low-density a-InGaZnO₄ model with ρ = 5.53 g·cm⁻³, Zn atom (bonded to 4 O at 1.93 to 2.06 Å), defect-free, quenched sample 1
functional: r2SCAN with semicore states
remark: such values missed their lab check; a learned potential made the glass
⁶⁷Zn quadrupole coupling constant (C_Q): -22.3 MHz